Formula	Case	Functional	Zr 5s share of the orbital emptied by vertical ionization [%]	Zr 4d share of the orbital emptied by vertical ionization [%]	Share of the orbital emptied by vertical ionization that lies outside the free atoms' occupied shells [%]	Root-mean-square radius of the orbital emptied by vertical ionization [Å]
gaseous ZrH2	name: zirconium dihydride	ωB97M-V//ωB97X-D3(BJ)	48	47	5	1.8
gaseous Zr(O)H	name: hydridooxozirconium	ωB97M-V//ωB97X-D3(BJ)	50	41	7	1.8